DFT results

β-Sn (space group I41/amd) by LDA+SOC -> average DOS within approximately ±0.2 eV of the Fermi level 0.467 states/eV per atom, average electron speed at the Fermi level 12.43 10⁵ m/s
rock-salt scandium nitride (space group Fm-3m), [001] axis strained uniaxially by +1% by DFT (PBEsol) -> average DOS within approximately ±0.2 eV of the Fermi level 0.029 states/eV per atom, elastic strain energy 1.291 meV per atom, axial stress under uniaxial loading (tensile positive) 3.613 GPa
TaVWC2 (space group R3m) by DFT (PBEsol) -> average DOS within approximately ±0.2 eV of the Fermi level 0.601 states/eV per atom, G_Hill 156.3 GPa, E_VRH 399.9 GPa, C11 507.5 GPa, C12 149.7 GPa, C13 230.6 GPa
dibarium nitride (space group R-3m), ε_biax = +3% in the (0001) plane by rVV10 -> average DOS within approximately ±0.2 eV of the Fermi level 0.619 states/eV per atom, average electron speed at the Fermi level 2.787 10⁵ m/s